DFT results

## I4/mmm TiAl3(101) on R3m GeTe(11-20)
r²SCAN+rVV10 results
shortest nearest-neighbor distance across the interface: 2.46 Å
interface dipole: 0.04 eV

## F-43m GaAs(100) on P-4m2 AlInP2(001) [zincblende (100)], fit 4
DFT-HSE06 results
remark: not checked against measurements
valence band offset Ev(GaAs) − Ev(AlInP2): 0.68 eV
conduction band offset Ec(GaAs) − Ec(AlInP2): -0.17 eV
experiment: the interface of GaAs with In0.5Al0.5P: valence band offset = 0.62 eV (GaAs's edge is the higher), conduction band offset = 0.31 eV (In0.5Al0.5P's edge is the higher)